DFT results

strontium indium aluminum silicide (Sr₃InAlSi₂) (No. 44), (010) face, thickness t = 7.2 Å by DFT-PBEsol → E_vac − E_F 3.25 eV
ZrSnS2Te2 (Pm), sheet, 3 layers by DFT (r2SCAN) (remark: doubtful) → E_vac − E_F 5.61 eV
In-Bi compound In₄Bi (No. 12), (001) face, thickness t = 16.5 Å by DFT (LDA) → E_vac − E_F 4.00 eV
Pt-Ag compound Pt₇Ag₅ (No. 10), (100) face, thickness t = 17.8 Å by BLYP → E_vac − E_F 4.87 eV
Mo-Pd compound Mo₂Pd₃, thin film exposing the (001) face, approximately 10 Å thick, {100} in cubic notation, with silver replacing the outermost palladium by DFT (LDA) → E_vac − E_F 4.57 eV
Mg-Fe-Ga compound Mg₂FeGa₃ (No. 63), (010) face, thickness t = 8.5 Å by DFT (r2SCAN) → E_vac − E_F 3.82 eV
W3MoC4 (P-6m2), (11-20) surface, 5.8 Å film by DFT-PBEsol → E_vac − E_F 4.63 eV
yttrium palladium silicide (YPd₂Si₂), thin film exposing the (100) face, ≈8 Å thick, Pd → Ni substitution at the outermost Pd sites by HSEsol → E_vac − E_F 4.19 eV